Relaxed structures from a DFT study of an O vacancy holding one H in amorphous Ga-Sn oxide (Ga:Sn = 1:1)

They can include metastable forms and reference structures, such as a clean host or a free molecule. Learned potentials proposed many of the starting structures, and made any amorphous part.

A periodic cell (Ga28O98Sn28), relaxed in r2SCAN:
154
Lattice="12.3868 0 0 0 12.3868 0 0 0 12.3868" pbc="T T T"
O 4.425 9.235 0.04
O 4.246 0.961 0.092
Ga 4.444 2.859 0.145
Ga 0.01 1.263 0.156
Ga 1.373 11.157 0.251
Ga 1.65 7.928 0.372
O 9.34 11.631 0.434
O 5.715 7.003 0.473
O 10.052 6.912 0.643
O 8.049 8.882 0.561
Ga 7.583 12.284 0.554
O 8.619 3.319 0.736
O 6.269 10.997 0.654
Sn 1.378 4.625 0.757
O 1.475 0.543 0.944
O 0.183 3.082 0.886
O 5.995 3.856 0.857
O 0.575 6.465 1
O 1.414 9.638 1.243
O 10.831 1.291 1.261
Sn 10.569 3.317 1.279
Sn 6.096 8.962 1.272
O 3.466 11.279 1.447
Ga 5.859 5.599 1.618
Ga 3.177 0.79 1.67
Ga 9.505 8.705 1.707
O 2.843 7.682 1.917
O 11.374 8.815 1.902
O 3.765 2.609 1.957
O 8.013 0.4 2.346
Sn 11.412 6.756 2.275
Ga 3.023 9.618 2.325
Ga 7.756 3.363 2.365
Sn 10.046 12.146 2.39
O 11.002 4.803 2.591
O 7.391 5.175 2.628
O 1.8 4.718 2.79
O 4.854 9.431 2.833
O 9.226 10.257 2.814
O 6.722 7.752 2.877
O 11.991 11.556 2.931
O 4.545 5.37 2.95
O 9.443 2.826 3.07
O 9.615 7.357 3.103
O 6.369 2.392 3.178
Ga 12.348 9.568 3.347
O 2.602 0.427 3.365
Sn 2.283 6.587 3.503
O 0.221 2.224 3.625
Sn 4.671 3.485 3.554
Ga 0.747 0.461 3.692
O 0.395 7.325 3.68
O 1.783 9.742 3.784
Sn 6.946 0.561 4.041
Sn 8.064 6.569 3.995
Ga 5.313 8.062 4.141
Ga 10.376 3.835 4.329
O 3.518 7.775 4.545
O 9.773 12.261 4.457
Sn 1.246 3.619 4.585
O 5.11 0.203 4.802
O 3.219 2.801 4.752
O 11.167 9.426 4.848
O 8.807 4.818 4.906
Sn 9.243 10.218 4.856
Ga 3.286 0.864 5.017
O 7.346 11.223 5.016
O 11.839 4.502 5.231
O 6.515 6.635 5.25
O 7.848 1.754 5.345
O 1.912 5.465 5.317
O 5.773 3.832 5.397
O 8.569 8.362 5.361
Ga 2.497 9.182 5.433
O 1.37 0.423 5.461
Ga 7.605 3.594 5.65
O 5.763 9.124 5.569
O 10.487 2.459 5.806
Ga 5.394 10.904 5.78
Ga 9.473 0.967 5.92
O 3.464 10.71 5.864
O 0.909 10.182 6.233
O 1.102 2.986 6.571
O 4.347 6.255 6.664
Sn 7.071 7.969 6.693
O 10.217 10.906 6.686
Ga 11.666 3.4 6.913
Ga 4.969 4.635 6.874
O 2.134 7.961 6.854
Sn 11.669 9.398 6.931
O 3.365 0.847 6.979
Sn 0.939 6.206 6.961
O 11.624 7.36 7.021
Sn 1.857 11.697 7.024
O 8.247 3.385 7.347
O 8.776 0.431 7.628
O 5.635 11.198 7.63
O 8.302 6.496 7.668
O 7.726 9.631 7.731
O 3.786 3.595 7.854
O 12.066 4.942 7.951
Sn 2.23 2.303 8.084
Sn 3.72 7.327 8.146
O 5.618 8.17 8.111
O 0.875 0.655 8.305
Ga 7.776 1.809 8.313
O 5.974 1.494 8.424
O 6.073 4.434 8.395
O 10.279 9.054 8.44
Sn 9.198 10.884 8.424
Sn 10.125 7.006 8.493
O 11.196 2.575 8.57
O 2.879 11.082 8.598
Sn 4.466 0.05 8.669
O 2.035 6.23 8.663
Sn 7.964 4.732 8.905
O 0.359 9.696 8.907
Sn 6.216 9.857 9.131
Ga 5.011 2.947 9.151
Ga 11.738 0.942 9.319
O 9.92 5.1 9.312
O 3.552 1.595 9.522
O 1.563 3.543 9.487
O 3.561 8.683 9.672
O 10.507 11.966 9.652
O 8.149 2.809 9.804
O 4.372 6.078 9.832
Ga 2.071 9.863 9.868
Sn 11.918 3.904 10.006
O 11.37 6.993 10.1
O 8.052 10.578 10.088
O 8.803 7.415 10.202
O 5.256 11.344 10.203
Ga 11.819 8.766 10.303
Sn 2.537 5.222 10.352
O 6.375 8.625 10.711
O 12.05 1.931 10.852
O 5.359 3.253 10.901
O 7.805 5.088 10.991
Ga 8.368 8.956 11.09
O 0.701 5.091 11.204
Sn 4.606 7.598 11.21
O 1.032 8.839 11.206
O 10.335 9.479 11.238
O 2.574 11.096 11.227
Sn 9.708 5.993 11.329
Ga 10.486 11.281 11.432
Sn 7.284 3.172 11.61
O 10.648 4.241 11.714
O 2.808 6.777 11.769
O 7.084 1.231 11.908
O 12.145 11.79 11.927
O 3.009 4.06 12.097
Sn 4.45 11.325 12.068

A periodic cell (Ga28HO97Sn28, charge +1), relaxed in r2SCAN:
154
Lattice="12.3868 0 0 0 12.3868 0 0 0 12.3868" pbc="T T T"
O 4.237 0.916 0.148
Ga 0.009 1.242 0.141
O 4.408 9.222 0.058
Ga 4.449 2.842 0.154
Ga 1.611 7.912 0.395
Ga 1.334 11.107 0.368
O 9.318 11.633 0.416
O 5.712 7.007 0.486
O 8.039 8.881 0.541
Ga 7.557 12.275 0.548
O 10.06 6.909 0.618
O 8.617 3.312 0.724
Sn 1.375 4.61 0.742
O 6.221 11.003 0.685
O 0.176 3.073 0.878
O 6.003 3.844 0.863
O 1.431 0.539 1.01
O 0.532 6.456 0.983
O 10.83 1.277 1.249
Sn 10.56 3.287 1.262
Sn 6.101 8.963 1.272
O 1.06 9.603 1.446
O 3.278 11.189 1.407
Ga 5.87 5.589 1.608
Ga 9.505 8.707 1.646
Ga 3.142 0.801 1.679
H 11.159 8.843 1.695
O 2.813 7.755 1.896
O 3.74 2.627 1.953
Sn 11.355 6.676 2.231
O 8.004 0.38 2.339
Ga 7.747 3.365 2.351
Ga 3.056 9.609 2.392
Sn 10.045 12.151 2.373
O 10.989 4.767 2.587
O 7.417 5.191 2.608
O 1.766 4.779 2.778
O 4.883 9.437 2.845
O 9.285 10.242 2.778
O 4.549 5.38 2.932
O 6.768 7.782 2.88
O 12.012 11.558 2.932
O 9.434 2.806 3.057
O 9.655 7.393 3.082
O 6.365 2.394 3.175
Ga 0.131 9.63 3.335
O 2.652 0.408 3.379
Sn 4.673 3.497 3.545
Sn 2.254 6.637 3.486
O 0.344 7.518 3.478
O 0.251 2.231 3.609
Ga 0.779 0.473 3.683
O 1.907 9.789 3.866
Sn 6.95 0.559 4.036
Sn 8.088 6.579 3.988
Ga 5.35 8.054 4.15
Ga 10.359 3.792 4.335
O 9.783 12.257 4.435
O 3.536 7.768 4.524
Sn 1.238 3.641 4.582
O 3.213 2.831 4.745
O 5.127 0.209 4.824
O 11.229 9.456 4.766
Sn 9.279 10.211 4.822
O 8.807 4.815 4.892
Ga 3.308 0.89 5.033
O 7.366 11.214 5.003
O 11.819 4.494 5.209
O 6.525 6.645 5.237
O 7.857 1.754 5.334
O 1.827 5.552 5.27
O 8.598 8.353 5.34
O 5.771 3.839 5.391
O 1.396 0.427 5.457
Ga 2.583 9.178 5.504
Ga 7.6 3.592 5.641
O 5.77 9.123 5.583
O 10.5 2.443 5.803
Ga 5.437 10.914 5.802
Ga 9.475 0.957 5.905
O 3.511 10.714 5.937
O 0.94 10.178 6.259
O 1.117 3.028 6.569
O 4.323 6.245 6.667
Sn 7.091 7.97 6.692
O 10.223 10.878 6.653
Ga 11.67 3.41 6.907
Ga 4.973 4.634 6.874
O 2.167 7.964 6.886
Sn 11.684 9.4 6.908
O 3.38 0.863 6.988
Sn 0.954 6.222 7
O 11.637 7.37 6.996
Sn 1.88 11.708 7.033
O 8.249 3.379 7.336
O 8.788 0.419 7.614
O 8.32 6.495 7.653
O 7.736 9.618 7.731
O 5.669 11.211 7.656
O 3.789 3.603 7.862
O 12.061 4.958 7.946
Sn 2.236 2.309 8.084
O 5.63 8.164 8.117
Sn 3.744 7.318 8.173
O 0.875 0.67 8.286
Ga 7.785 1.799 8.304
O 5.982 1.498 8.431
O 6.075 4.44 8.398
O 10.306 9.06 8.433
Sn 9.206 10.875 8.406
Sn 10.14 7.012 8.485
O 11.201 2.582 8.562
O 2.877 11.109 8.634
Sn 4.478 0.056 8.686
O 2.045 6.235 8.689
Sn 7.971 4.726 8.889
O 0.384 9.668 8.947
Sn 6.218 9.854 9.14
Ga 5.014 2.949 9.154
Ga 11.738 0.94 9.301
O 9.925 5.101 9.303
O 3.556 1.601 9.532
O 1.559 3.545 9.484
O 10.521 11.951 9.636
O 3.551 8.679 9.697
O 8.16 2.802 9.795
O 4.377 6.072 9.855
Ga 2.069 9.876 9.89
Sn 11.922 3.893 10.006
O 11.379 6.993 10.099
O 8.057 10.576 10.077
O 8.809 7.414 10.191
O 5.235 11.331 10.225
Ga 11.83 8.761 10.33
Sn 2.544 5.208 10.363
O 6.368 8.628 10.725
O 12.049 1.917 10.842
O 5.354 3.24 10.911
O 7.801 5.08 10.98
Ga 8.364 8.954 11.071
O 0.701 5.085 11.204
Sn 4.592 7.593 11.229
Sn 9.698 5.972 11.299
O 1.023 8.868 11.296
O 10.337 9.473 11.257
O 2.508 11.07 11.289
Ga 10.479 11.284 11.423
Sn 7.285 3.159 11.596
O 10.649 4.236 11.709
O 2.794 6.757 11.8
O 7.053 1.226 11.91
O 12.133 11.771 11.961
O 3.007 4.035 12.092
Sn 4.402 11.293 12.075

A periodic cell (Ga28HO97Sn28, charge +1), relaxed in HSE06:
154
Lattice="12.3868 0 0 0 12.3868 0 0 0 12.3868" pbc="T T T"
O 4.237 0.897 0.143
O 4.426 9.222 0.051
Ga 0.012 1.24 0.151
Ga 4.465 2.829 0.157
Ga 1.603 7.901 0.402
Ga 1.328 11.103 0.369
O 9.324 11.649 0.429
O 5.709 7.011 0.478
O 8.026 8.893 0.544
O 10.041 6.858 0.586
Ga 7.555 12.269 0.565
O 8.639 3.326 0.708
O 6.215 10.998 0.687
O 6.036 3.833 0.846
Sn 1.387 4.608 0.762
O 0.176 3.086 0.873
O 1.438 0.535 1.004
O 0.534 6.439 0.989
O 10.838 1.288 1.266
Sn 10.566 3.295 1.253
Sn 6.089 8.957 1.273
O 3.277 11.177 1.405
O 1.039 9.621 1.468
Ga 5.889 5.58 1.583
H 11.125 8.825 1.613
Ga 3.147 0.789 1.675
Ga 9.48 8.728 1.658
O 2.773 7.76 1.912
O 3.78 2.602 1.952
Sn 11.317 6.672 2.18
Ga 7.757 3.382 2.332
O 8.002 0.362 2.358
Ga 3.036 9.609 2.402
Sn 10.046 12.163 2.383
O 10.997 4.77 2.567
O 7.442 5.209 2.58
O 1.783 4.806 2.796
O 4.861 9.412 2.832
O 9.315 10.256 2.793
O 4.599 5.347 2.906
O 6.756 7.791 2.874
O 9.44 2.825 3.045
O 12.007 11.58 2.955
O 9.633 7.389 3.053
O 6.388 2.411 3.186
Ga 0.121 9.652 3.349
O 2.657 0.412 3.377
O 0.28 7.531 3.438
Sn 4.688 3.494 3.538
Sn 2.17 6.678 3.503
O 0.29 2.249 3.622
Ga 0.79 0.49 3.69
O 1.895 9.753 3.888
Sn 6.953 0.567 4.044
Sn 8.072 6.587 3.97
Ga 5.333 8.046 4.143
Ga 10.351 3.796 4.34
O 9.785 12.264 4.441
O 3.514 7.749 4.522
Sn 1.248 3.662 4.596
O 3.22 2.84 4.727
O 5.131 0.207 4.815
O 11.227 9.472 4.784
Sn 9.277 10.228 4.83
O 8.792 4.822 4.874
Ga 3.309 0.901 5.031
O 7.374 11.229 5.002
O 11.816 4.473 5.21
O 6.527 6.672 5.224
O 7.858 1.756 5.332
O 1.766 5.59 5.284
O 8.586 8.379 5.322
O 5.773 3.849 5.389
O 1.412 0.411 5.455
Ga 2.586 9.167 5.528
Ga 7.596 3.595 5.63
O 5.766 9.135 5.559
O 10.49 2.452 5.821
Ga 5.431 10.919 5.803
Ga 9.472 0.964 5.908
O 3.505 10.707 5.945
O 0.939 10.168 6.304
O 1.133 3.018 6.567
O 4.324 6.231 6.692
Sn 7.086 7.995 6.674
O 10.215 10.875 6.66
Ga 11.687 3.407 6.91
Ga 4.977 4.622 6.881
O 2.18 7.953 6.907
Sn 11.671 9.399 6.911
O 3.381 0.854 6.987
Sn 0.951 6.238 7.043
O 11.634 7.374 7.031
Sn 1.888 11.708 7.031
O 8.221 3.381 7.33
O 8.789 0.422 7.616
O 8.288 6.535 7.652
O 7.731 9.633 7.725
O 5.654 11.205 7.658
O 3.809 3.568 7.852
O 12.106 4.934 7.964
Sn 2.247 2.304 8.084
O 5.615 8.193 8.089
Sn 3.754 7.309 8.184
O 0.885 0.674 8.275
Ga 7.775 1.798 8.297
O 5.982 1.476 8.442
O 6.073 4.432 8.408
O 10.292 9.073 8.422
Sn 9.203 10.882 8.407
Sn 10.094 7.045 8.492
O 11.238 2.585 8.578
O 2.865 11.113 8.638
Sn 4.471 0.041 8.689
O 2.066 6.225 8.705
Sn 7.962 4.726 8.877
O 0.377 9.65 8.971
Sn 6.221 9.855 9.131
Ga 5.021 2.928 9.156
O 9.896 5.132 9.248
Ga 11.755 0.932 9.306
O 3.559 1.586 9.52
O 1.606 3.546 9.495
O 10.519 11.958 9.638
O 3.539 8.662 9.699
O 8.147 2.802 9.783
O 4.38 6.08 9.872
Ga 2.063 9.864 9.892
Sn 11.982 3.869 10.014
O 11.352 6.994 10.091
O 8.055 10.566 10.064
O 8.805 7.412 10.2
O 5.221 11.312 10.221
Ga 11.826 8.75 10.348
Sn 2.56 5.22 10.388
O 6.362 8.622 10.7
O 12.097 1.903 10.842
O 5.362 3.218 10.913
O 7.821 5.063 10.962
Ga 8.357 8.95 11.072
O 0.727 5.07 11.216
Sn 4.595 7.602 11.227
O 10.326 9.482 11.243
Sn 9.71 5.947 11.261
O 1.009 8.861 11.321
O 2.509 11.043 11.299
Ga 10.476 11.287 11.428
Sn 7.298 3.154 11.587
O 10.668 4.216 11.654
O 2.805 6.769 11.805
O 7.08 1.237 11.939
O 12.125 11.773 11.974
O 3.02 4.051 12.119
Sn 4.399 11.281 12.076

A periodic cell (Ga28O98Sn28), relaxed in HSE06:
154
Lattice="12.3868 0 0 0 12.3868 0 0 0 12.3868" pbc="T T T"
O 4.444 9.235 0.029
O 4.251 0.943 0.089
Ga 4.457 2.847 0.147
Ga 0.013 1.262 0.166
Ga 1.379 11.156 0.25
Ga 1.648 7.921 0.372
O 9.349 11.644 0.449
O 5.713 7.008 0.466
O 10.053 6.888 0.61
O 8.041 8.893 0.568
Ga 7.584 12.279 0.572
O 8.639 3.339 0.723
O 6.264 10.995 0.657
O 6.021 3.847 0.841
Sn 1.387 4.625 0.773
O 1.482 0.542 0.938
O 0.181 3.096 0.881
O 0.577 6.453 0.999
O 1.409 9.635 1.235
O 10.838 1.302 1.275
Sn 10.573 3.324 1.27
Sn 6.085 8.958 1.272
O 3.456 11.266 1.438
Ga 5.868 5.589 1.594
Ga 3.183 0.778 1.667
Ga 9.481 8.729 1.731
O 2.811 7.676 1.932
O 11.347 8.814 1.9
O 3.801 2.585 1.956
Sn 11.381 6.754 2.227
Ga 7.764 3.381 2.348
Ga 3.001 9.61 2.329
O 8.012 0.385 2.366
Sn 10.051 12.155 2.403
O 11.002 4.808 2.568
O 7.405 5.191 2.603
O 1.809 4.738 2.805
O 4.831 9.411 2.815
O 9.239 10.275 2.834
O 4.581 5.338 2.925
O 6.708 7.764 2.873
O 11.982 11.565 2.946
O 9.447 2.845 3.059
O 9.587 7.348 3.075
O 6.389 2.408 3.189
O 2.608 0.424 3.362
Ga 12.322 9.545 3.36
Sn 4.684 3.481 3.548
Sn 2.218 6.616 3.516
O 0.258 2.23 3.636
O 0.339 7.329 3.649
Ga 0.755 0.464 3.695
O 1.76 9.707 3.793
Sn 6.949 0.568 4.05
Sn 8.044 6.576 3.978
Ga 5.296 8.064 4.134
Ga 10.365 3.84 4.331
O 3.498 7.763 4.543
O 9.78 12.268 4.467
Sn 1.25 3.632 4.597
O 3.225 2.809 4.734
O 5.114 0.202 4.794
O 8.789 4.824 4.888
O 11.158 9.436 4.869
Sn 9.242 10.237 4.87
Ga 3.285 0.875 5.014
O 7.355 11.241 5.02
O 11.834 4.478 5.227
O 6.516 6.664 5.239
O 7.848 1.757 5.344
O 1.856 5.496 5.328
O 8.556 8.39 5.346
O 5.773 3.843 5.395
Ga 2.491 9.177 5.448
O 1.384 0.408 5.457
O 5.761 9.14 5.546
Ga 7.6 3.596 5.64
O 10.475 2.47 5.825
Ga 5.384 10.912 5.782
Ga 9.469 0.975 5.925
O 3.455 10.704 5.867
O 0.908 10.174 6.269
O 1.117 2.977 6.569
O 4.343 6.239 6.687
Sn 7.068 7.996 6.676
O 10.214 10.904 6.697
Ga 11.682 3.398 6.915
Ga 4.973 4.623 6.883
O 2.146 7.952 6.87
Sn 11.661 9.398 6.944
O 3.365 0.839 6.979
Sn 0.941 6.22 7.005
Sn 1.864 11.697 7.02
O 11.626 7.364 7.056
O 8.219 3.388 7.342
O 8.778 0.434 7.632
O 5.616 11.191 7.633
O 8.273 6.533 7.67
O 7.72 9.651 7.725
O 3.806 3.56 7.845
O 12.108 4.921 7.965
Sn 2.24 2.298 8.084
O 5.608 8.198 8.083
Sn 3.731 7.321 8.154
O 0.883 0.659 8.294
Ga 7.766 1.808 8.307
O 5.973 1.471 8.436
O 6.072 4.427 8.407
O 10.261 9.062 8.43
Sn 9.196 10.891 8.427
Sn 10.085 7.034 8.498
O 11.232 2.58 8.586
O 2.864 11.086 8.6
Sn 4.456 0.035 8.673
O 2.057 6.225 8.68
Sn 7.958 4.733 8.896
O 0.345 9.68 8.919
Sn 6.22 9.857 9.123
Ga 5.018 2.925 9.154
Ga 11.754 0.936 9.324
O 9.895 5.128 9.261
O 3.554 1.579 9.511
O 1.606 3.546 9.495
O 3.554 8.67 9.669
O 10.508 11.972 9.656
O 8.136 2.81 9.793
O 4.376 6.085 9.847
Ga 2.066 9.849 9.866
Sn 11.973 3.883 10.013
O 11.345 6.994 10.091
O 8.052 10.568 10.077
O 8.801 7.415 10.214
O 5.245 11.327 10.199
Ga 11.816 8.754 10.316
Sn 2.555 5.234 10.375
O 6.372 8.62 10.688
O 12.093 1.92 10.852
O 5.367 3.23 10.903
O 7.826 5.072 10.976
Ga 8.367 8.954 11.094
O 0.726 5.078 11.211
Sn 4.613 7.606 11.205
O 1.03 8.822 11.207
O 10.331 9.489 11.227
O 2.578 11.074 11.229
Sn 9.722 5.976 11.297
Ga 10.488 11.285 11.44
Sn 7.296 3.169 11.601
O 10.666 4.23 11.666
O 2.824 6.789 11.772
O 7.116 1.243 11.937
O 12.143 11.791 11.941
O 3.02 4.073 12.122
Sn 4.449 11.315 12.068

A periodic cell (Ga28HO97Sn28, net moment 1 μB), relaxed in r2SCAN:
154
Lattice="12.3868 0 0 0 12.3868 0 0 0 12.3868" pbc="T T T"
O 4.389 9.255 0.107
O 4.204 0.927 0.198
Ga 0.114 1.313 0.156
Ga 4.422 2.777 0.192
Ga 1.645 7.966 0.278
Ga 1.373 11.2 0.286
O 9.335 11.695 0.426
O 5.752 7.003 0.46
Ga 7.559 12.293 0.497
O 8.629 3.156 0.61
O 9.842 6.807 0.569
O 8.045 8.929 0.581
O 6.257 10.994 0.656
O 5.998 3.743 0.781
Sn 1.413 4.71 0.812
O 0.245 3.136 0.908
O 0.51 6.553 0.926
O 1.51 0.559 1.031
Sn 10.578 3.31 1.142
O 10.899 1.317 1.174
O 1.397 9.634 1.177
Sn 6.097 8.952 1.287
Ga 5.893 5.497 1.466
H 11.097 8.759 1.556
O 3.481 11.299 1.592
Ga 9.505 8.891 1.69
Ga 3.161 0.764 1.863
Sn 11.232 6.651 1.986
O 2.721 7.686 1.958
O 3.778 2.558 2.067
O 7.963 0.476 2.261
Ga 7.808 3.241 2.27
O 7.558 5.112 2.292
Ga 2.98 9.599 2.329
Sn 10.038 12.279 2.351
O 10.937 4.766 2.478
O 1.736 4.936 2.848
O 4.83 9.31 2.836
O 9.225 10.36 2.787
O 4.774 5.354 2.91
O 6.782 7.726 2.866
O 9.504 2.697 2.964
O 9.626 7.379 3.138
O 11.99 11.82 3.068
O 6.425 2.458 3.232
O 2.449 0.628 3.644
Sn 4.651 3.519 3.636
Sn 2.028 6.827 3.59
O 12.359 7.207 3.617
O 0.074 2.518 3.75
Sn 8.003 6.328 3.785
Ga 0.587 0.801 3.906
O 1.822 9.61 3.855
Sn 7.016 0.607 4.02
Ga 5.314 7.934 4.113
O 9.627 0.031 4.33
Ga 10.463 3.556 4.3
O 11.099 9.539 4.55
Ga 0.288 10.518 4.47
O 3.514 7.712 4.618
O 5.191 0.135 4.7
Sn 1.232 3.885 4.694
O 8.782 4.638 4.722
O 3.148 3.345 4.87
Sn 9.256 10.414 4.861
O 7.358 11.198 4.941
Ga 3.331 0.086 5.139
Sn 10.845 7.616 5.06
O 6.66 6.6 5.203
O 11.673 4.555 5.293
O 5.801 3.79 5.412
O 1.61 5.811 5.418
O 7.855 1.653 5.462
O 8.872 8.475 5.483
O 5.89 9.022 5.498
O 0.729 12.143 5.483
Ga 7.619 3.498 5.623
Ga 2.61 9.159 5.59
O 3.673 10.68 5.588
Ga 5.6 10.821 5.69
O 10.501 2.345 5.867
Ga 9.526 0.805 6.083
O 0.846 9.751 6.184
O 0.993 2.906 6.521
O 10.109 11.284 6.541
O 4.482 6.225 6.7
Sn 7.164 7.96 6.661
O 3.198 0.774 6.841
Ga 4.935 4.537 6.861
Ga 11.604 3.454 6.95
O 11.536 7.325 6.98
O 2.362 8.023 7.1
Sn 0.963 6.42 7.25
O 8.253 3.389 7.327
Sn 1.012 11.248 7.462
O 8.313 6.55 7.617
O 5.634 11.124 7.551
O 7.8 9.641 7.695
O 8.715 0.452 7.796
O 3.735 3.539 7.838
Sn 2.183 2.222 7.977
O 12.2 4.935 8.053
O 5.733 8.183 8.121
Sn 3.904 7.272 8.231
O 0.681 0.669 8.299
O 5.872 1.422 8.33
Ga 7.655 1.813 8.289
O 6.039 4.339 8.395
Sn 9.299 10.889 8.38
O 2.783 10.951 8.396
Sn 10.05 7.224 8.514
Sn 4.317 12.311 8.466
O 11.143 2.683 8.631
O 10.402 9.213 8.634
Sn 7.931 4.728 8.845
O 2.184 6.211 8.793
Ga 4.921 2.816 9.122
Sn 6.282 9.901 9.134
O 0.454 10.182 9.118
O 9.854 5.221 9.235
Ga 11.614 1.047 9.386
O 3.455 1.448 9.406
O 1.659 3.48 9.501
O 3.653 8.686 9.727
O 10.48 12.028 9.708
O 8.099 2.808 9.763
O 4.499 6.063 9.925
Ga 2.171 9.874 9.938
Sn 12.057 3.959 9.997
O 11.393 7.096 10.014
O 8.076 10.604 10.062
O 5.139 11.321 10.123
O 8.76 7.479 10.209
Ga 11.76 8.929 10.164
Sn 2.679 5.143 10.423
O 6.383 8.706 10.766
O 12.104 1.997 10.88
O 5.238 3.172 10.867
O 7.743 5.064 10.952
O 1.026 8.785 11.082
Ga 8.393 9.031 11.108
O 0.818 5.101 11.228
Sn 9.622 5.947 11.208
Sn 4.641 7.641 11.247
O 2.599 11.137 11.271
O 10.361 9.521 11.359
Sn 7.21 3.116 11.529
Ga 10.512 11.334 11.454
O 10.701 4.287 11.637
O 6.98 1.167 11.804
O 2.863 6.766 11.828
O 12.174 11.844 11.957
Sn 4.459 11.351 12.087
O 3.058 4.065 12.218

A periodic cell (Ga28HO97Sn28, net moment 1 μB), relaxed in HSE06:
154
Lattice="12.3868 0 0 0 12.3868 0 0 0 12.3868" pbc="T T T"
O 4.407 9.26 0.084
O 4.203 0.921 0.189
Ga 0.107 1.311 0.172
Ga 4.425 2.778 0.19
Ga 1.628 7.964 0.274
Ga 1.377 11.205 0.281
O 9.341 11.708 0.441
O 9.86 6.776 0.543
O 5.735 7.008 0.452
Ga 7.559 12.292 0.52
O 8.634 3.187 0.62
O 8.033 8.929 0.584
O 6.254 10.993 0.651
O 6 3.756 0.769
Sn 1.407 4.709 0.818
O 0.236 3.145 0.902
O 0.504 6.542 0.924
O 1.514 0.56 1.028
Sn 10.576 3.321 1.136
O 10.894 1.331 1.191
O 1.4 9.637 1.162
Sn 6.083 8.947 1.275
Ga 5.891 5.503 1.459
H 11.072 8.736 1.541
O 3.478 11.293 1.578
Ga 9.475 8.881 1.714
Ga 3.165 0.757 1.858
Sn 11.221 6.652 1.976
O 2.688 7.688 1.965
O 3.809 2.537 2.068
O 7.968 0.455 2.285
Ga 7.819 3.263 2.283
O 7.545 5.123 2.303
Ga 2.962 9.597 2.328
Sn 10.047 12.279 2.362
O 10.942 4.772 2.457
O 1.727 4.944 2.847
O 4.816 9.301 2.81
O 9.254 10.362 2.799
O 4.775 5.335 2.896
O 6.758 7.72 2.855
O 9.51 2.72 2.967
O 9.599 7.376 3.116
O 11.989 11.83 3.08
O 6.437 2.466 3.238
O 2.465 0.61 3.647
Sn 4.659 3.519 3.628
Sn 2.004 6.826 3.588
O 12.344 7.212 3.603
O 0.108 2.51 3.764
Sn 7.99 6.337 3.785
Ga 0.606 0.794 3.917
O 1.818 9.62 3.859
Sn 7.021 0.614 4.027
Ga 5.302 7.952 4.103
O 9.642 0.031 4.335
Ga 10.45 3.557 4.321
Ga 0.289 10.523 4.485
O 3.499 7.709 4.601
O 11.103 9.545 4.582
O 5.206 0.131 4.703
Sn 1.238 3.883 4.697
O 8.767 4.645 4.72
O 3.149 3.354 4.841
Sn 9.258 10.423 4.866
O 7.371 11.214 4.944
Ga 3.348 0.077 5.142
Sn 10.838 7.623 5.065
O 6.67 6.624 5.202
O 11.682 4.53 5.297
O 5.801 3.799 5.407
O 1.585 5.812 5.413
O 7.861 1.658 5.457
O 8.866 8.496 5.476
O 5.904 9.035 5.476
O 0.729 12.14 5.492
Ga 7.614 3.5 5.625
Ga 2.611 9.156 5.587
O 3.685 10.673 5.586
Ga 5.613 10.826 5.698
O 10.496 2.347 5.884
Ga 9.521 0.805 6.089
O 0.869 9.767 6.196
O 1.015 2.911 6.532
O 10.079 11.288 6.547
O 4.468 6.212 6.717
Sn 7.162 7.979 6.654
O 3.201 0.76 6.845
Ga 4.942 4.534 6.867
Ga 11.623 3.443 6.958
O 11.531 7.303 6.986
O 2.354 7.999 7.085
O 8.228 3.39 7.332
Sn 0.955 6.408 7.251
Sn 1.037 11.252 7.468
O 8.295 6.582 7.625
O 5.631 11.127 7.556
O 7.791 9.647 7.697
O 8.716 0.456 7.807
O 3.758 3.506 7.826
Sn 2.199 2.219 7.979
O 12.218 4.918 8.065
O 5.705 8.209 8.089
Sn 3.892 7.272 8.226
O 0.694 0.664 8.296
O 5.875 1.413 8.346
Ga 7.653 1.811 8.297
O 6.04 4.346 8.405
Sn 9.291 10.89 8.384
O 2.789 10.956 8.407
Sn 10.031 7.232 8.51
Sn 4.321 12.306 8.472
O 11.176 2.673 8.644
O 10.389 9.215 8.627
Sn 7.926 4.726 8.85
O 2.18 6.207 8.788
Ga 4.928 2.809 9.128
Sn 6.279 9.897 9.128
O 0.459 10.183 9.107
O 9.832 5.238 9.204
Ga 11.632 1.031 9.393
O 3.459 1.439 9.398
O 1.693 3.487 9.503
O 3.634 8.672 9.721
O 10.481 12.026 9.712
O 8.082 2.812 9.766
O 4.479 6.072 9.927
Ga 2.164 9.868 9.941
Sn 12.096 3.928 10.003
O 11.372 7.1 10.003
O 8.07 10.59 10.052
O 5.138 11.31 10.121
O 8.767 7.474 10.217
Ga 11.75 8.931 10.154
Sn 2.672 5.168 10.435
O 6.377 8.689 10.736
O 12.142 1.98 10.88
O 5.248 3.16 10.872
O 7.768 5.055 10.944
O 1.008 8.786 11.079
Ga 8.393 9.023 11.106
O 0.823 5.09 11.232
Sn 9.647 5.937 11.181
Sn 4.637 7.649 11.235
O 10.354 9.53 11.345
O 2.603 11.125 11.272
Sn 7.216 3.123 11.537
Ga 10.507 11.336 11.463
O 10.71 4.268 11.601
O 7.006 1.188 11.844
O 2.86 6.787 11.82
O 12.165 11.845 11.977
Sn 4.459 11.351 12.084
O 3.055 4.083 12.229
